Calculated properties

cubic GaAs [F-43m], Sn_Ga substitutional defect at a 30° Shockley partial with Ga core, Burgers vector 1/6⟨112⟩, line along ⟨110⟩, glide plane (111), core structure: glide set, with its core atoms paired along the line, one defect per 16.0 Å of line by dielectric-dependent r2SCAN hybrid on r2SCAN geometries (remark: the same calculation in r2SCAN missed its lab check in Si; includes the potential of a charged line, which depends on the cell) => segregation energy to the dislocation for charge state +1, sign chosen so that positive means attraction 0.63 eV